First-principles data

| Compound | System | Functional | Remark | Adsorption energy before reaction (negative if bound) [eV] |
|---|---|---|---|---|
| silanol-terminated SiO2(101) in the α-cristobalite structure, αOH = 4.9 OH/nm² (single silanols only) | reaction O-HfCl3* + OH → O-HfCl2(OH)* + Cl (ligand's substitution by a radical; following O-H* + HfCl4 → O-HfCl3* + HCl; the grafted Hf is bonded to one O and one OH of the surface), 1.63 nm² cell | RPBE//r2SCAN+rVV10 | not checked against measurements; an electron probably moves on adsorption; the surface has already gained unpaired spins | -1.10 |